Calculated properties

KNbO3 (Amm2)
functional: DD-r2SCANH
calculated widest gap near the Fermi level: 3.920 eV
calculated gap between filled and empty levels: 3.920 eV

Nb4Rh4AsP3 (#6)
functional: PET-MAD-S 1.6 (machine-learned potential)
energy of formation: -0.91 eV per atom

Be12W (I4/mmm), neutral Be vacancy (10-fold site), 52-atom cell, Be-rich
functional: PET-OMAD-S (machine-learned potential)
defect formation energy: 1.42 eV

ScPdNiSi3 (scandium palladium nickel silicide) (#12), In incorporated on the Pd sublattice, 1-in-8 replacement
functional: HSEsol
density of states within about 0.4 eV of the Fermi level: 0.287 states/eV per atom

NbO-type tungsten mononitride, neutral H at an interstitial site, 48 atoms per supercell
functional: DFT-PBEsol
density of states within about 0.4 eV of the Fermi level: 0.287 states/eV per atom

ScRhPtIn (I-4m2), (100) surface, 12.8 Å film
functional: HSE12s
calculated band gap: 0.00 eV

Y5PtTe4 (yttrium platinum telluride) (#139)
functional: DFT-PBEsol
remark: without LO-TO splitting
top optical phonon: 182 cm⁻¹

intermetallic Ti3RuZn2, (101)-oriented film, parent-cubic {310} orientation, thickness of about 9 Å, with replacement of the outermost titanium by hafnium
functional: DFT (r2SCAN)
calculated band gap: 0.00 eV

intermetallic RuCuAl2 (#225), (110) surface, slab thickness = 4.2 Å
functional: BEEF-vdW
work function: 4.63 eV

strontium monogermanide (SrGe), (001)-oriented film, thickness of about 10 Å, with substitution of the outermost Sr by Ba
functional: DFT-PBEsol
calculated band gap: 0.00 eV

Hf2Ta2SSe7 (P3m1), Sc substituting for Ta (next to 3 S and 3 Se), 1 in 6
functional: rVV10
density of states within about 0.4 eV of the Fermi level: 0.353 states/eV per atom

Cs2MnSe2 (cesium manganese selenide) (#72), Sb incorporated on the Se sublattice, 1-in-12 replacement
functional: DFT (r2SCAN)
remark: not the ground state
net spin moment of the cell: 29 μB
largest spin moment on one atom: 4.450 μB

SrZrSb2O8 (#65)
functional: DFT-PBEsol
volume: 13.3 Å³ per atom

CuSnSbSe3 (#11), (010) surface, slab thickness = 8.0 Å
functional: SCAN+rVV10
calculated smallest direct gap: 0.771 eV

BeTi (Pm-3m), Cu substituting for Ti, 1 in 32
functional: SOGGA11
remark: doubtful
net spin moment of the cell: 0.165 μB
largest spin moment on one atom: 0.011 μB

Ca2BiS (calcium bismuth sulfide) (#166), (11-20) surface, slab thickness = 8.0 Å
functional: optPBE-vdW
work function: 3.60 eV